Calculated properties

r²SCAN predicts that the (0001) surface of EuCd2Sb2 in P-3m1 (14.9 Å film) (remark: doubtful) has a near-Fermi-level density of states (DOS, window half-width ≈ 0.2 eV) of 0.432 states/eV per atom.